Calculated properties

| Crystal | System | Theory | Remark | ¹⁷O quadrupolar coupling constant C_Q [MHz] | Asymmetry parameter of the nuclear quadrupole interaction |
|---|---|---|---|---|---|
| reduced-density amorphous InGaZnO4 (ρ = 5.53 g cm⁻³) | O atom (bonded to 1 In and 2 Ga; 2.92 Å from the defect) at an O vacancy holding one H (charge +1; as H on metal; the missing O was bonded to 3 In and 1 Ga; nearest metals Ga at 1.9 Å, In at 2.5 Å, In at 2.5 Å, In at 2.6 Å and Ga at 3.3 Å) | DFT-r2SCAN | such values missed their lab check; a learned potential made the glass | 4.47 | 0.29 |